Simulation summary

hexagonal GdPd$_{2}$Si$_{3}$ (P6/mmm, No. 191) was studied in SOGGA, where its ΔE$_{f}$ equals -0.76 eV per atom.

monoclinic Ca$_{3}$RhCu (P2$_{1}$/m, No. 11) was studied in MS-PBEl (remark: doubtful: it includes the strain energy of another functional's geometry), where its ΔE$_{f}$ equals -0.15 eV per atom.

Within HSE06, monoclinic V$_{9}$Mo$_{2}$ (C2/m, No. 12) is found to have a ΔE$_{f}$ of -0.07 eV per atom.

KRb3Cd2Cl4Br4 (Amm2) was studied in PBEsol, where its ΔE$_{f}$ equals -1.59 eV per atom.

monoclinic Zr$_{6}$SiGe$_{5}$ (C2, No. 5) was studied in PBEsol, where its ΔE$_{f}$ equals -0.91 eV per atom.

Within PBEsol, monoclinic Fe$_{6}$Ga$_{2}$Al (C2/m, No. 12) is found to have a ΔE$_{f}$ of -0.14 eV per atom.

Within PET-OMat-S (machine-learned potential), hexagonal YAuSi (P$\bar{6}$2m, No. 189) is found to have a ΔE$_{f}$ of -0.79 eV per atom.

monoclinic Hf$_{2}$S$_{3}$Se (P2$_{1}$/m, No. 11) was studied in PET-OMat-S (machine-learned potential) (remark: doubtful: it includes the strain energy of another functional's geometry), where its ΔE$_{f}$ equals -1.52 eV per atom.

PtInF6 (C2/m) was studied in optB88-vdW, where its ΔE$_{f}$ equals -1.87 eV per atom.

Within PET-OMAD-S (machine-learned potential), CsMgTlTe2 (C2/m) is found to have a ΔE$_{f}$ of -0.76 eV per atom.

Within SevenNet-l3i5 (machine-learned potential), monoclinic BeGaSiN$_{3}$ (Cc, No. 9) is found to have a ΔE$_{f}$ of -0.96 eV per atom.

Within mBEEF, monoclinic NbP$_{4}$ (C2/c, No. 15) (remark: doubtful: it includes the strain energy of another functional's geometry) is found to have a ΔE$_{f}$ of -0.34 eV per atom.